DFT results

orthorhombic Sb2Se3 in Pnma, substitutional Ti impurity at the Sb site, at the 4c position, 5 × Se at ⟨d⟩ = 2.84 Å | DD-RSH-CAM (remark: a lower state may be missing; this method missed its lab check on levels) | photoluminescence linewidth at room temperature for recombination of a conduction-band electron with the defect in charge state +1 0.33 eV
cubic MgZn7Se8 in F-43m, substitutional Cu impurity at the Mg site, ordered phase of the alloy | DD-RSH-CAM (remark: this method missed its lab check on levels) | photoluminescence linewidth at room temperature for recombination of a conduction-band electron with the defect in charge state 0 0.25 eV
monoclinic As2Se3 in P21/c, I on Se's site, on the 4e site with 2 As neighbours at a mean 2.43 Å | HSE06 (remark: a charge may not be stable; this method missed its lab check on levels) | spectral width of the emission at room temperature (h⁺ capture, initial q = 0) 0.36 eV
rhombohedral LaAlO3 in R-3c, interstitial Ag | DD-RSH-CAM (remark: a lower state may be missing; this method missed its lab check on levels) | photoluminescence linewidth at room temperature for recombination of a conduction-band electron with the defect in charge state +2 0.78 eV
Ga3AlP4 in P-43m, interstitial Ti, an ordered alloy | HSE06 (remark: a lower state may be missing; this method missed its lab check on levels) | photoluminescence linewidth at room temperature for recombination of a conduction-band electron with the defect in charge state +2 0.22 eV
tetragonal GaAlSb2 in P-4m2, substitutional Pb impurity at the Al site, ordered phase of the alloy | DD-RSH-CAM (remark: this method missed its lab check on levels) | spectral width of the emission at room temperature (h⁺ capture, initial q = 0) 0.19 eV
cubic Zn4SeS3 in P-43m, substitutional Sb impurity at the S site, ordered phase of the alloy | HSE06 (remark: not checked against measurements) | photoluminescence linewidth at room temperature for recombination of a conduction-band electron with the defect in charge state 0 0.39 eV
tetragonal MgZnSe2 in P-4m2, Ta interstitial, ordered phase of the alloy | HSE06 (remark: a lower state may be missing; this method missed its lab check on levels) | spectral width of the emission at room temperature (h⁺ capture, initial q = +1) 0.45 eV
HfZrO4 in P-1, substitutional Co impurity at the Zr site, ordered phase of the alloy | DD-RSH-CAM (remark: this method missed its lab check on levels) | photoluminescence linewidth at room temperature for recombination of a conduction-band electron with the defect in charge state -1 0.76 eV
cubic InAl3P4 in P-43m, N interstitial, ordered phase of the alloy | HSE06 (remark: a lower state may be missing; this method missed its lab check on levels) | spectral width of the emission at room temperature (h⁺ capture, initial q = -1) 0.46 eV
tetragonal Al2SbAs in P-4m2, substitutional Cr impurity at the Al site, ordered phase of the alloy | HSE06 (remark: this method missed its lab check on levels) | spectral width of the emission at room temperature (h⁺ capture, initial q = -1) 0.24 eV
rhombohedral BaTiO3 in R3m, substitutional Pt impurity at the Ba site | HSE06 | photoluminescence linewidth at room temperature for recombination of a conduction-band electron with the defect in charge state +1 0.70 eV
cubic Mg3CdTe4 in P-43m, substitutional Si impurity at the Cd site, ordered phase of the alloy | DD-RSH-CAM | spectral width of the emission at room temperature (h⁺ capture, initial q = 0) 0.37 eV
wurtzite BeO, substitutional Na impurity at the Be site | HSE06 (remark: a lower state may be missing; not checked against measurements) | photoluminescence linewidth at room temperature for recombination of a conduction-band electron with the defect in charge state 0 0.90 eV
rutile TiO2 in P42/mnm, Rh on Ti's site | DD-RSH-CAM (remark: a charge may not be stable) | photoluminescence linewidth at room temperature for recombination of a conduction-band electron with the defect in charge state 0 0.63 eV
YAl3N4 in Cm, vanadium (V, which isn't a vacancy) on Al's site, an ordered alloy, on the 2a site with 4 N neighbours at a mean 1.95 Å | HSE06 (remark: this method missed its lab check on levels) | spectral width of the emission at room temperature (h⁺ capture, initial q = 0) 0.61 eV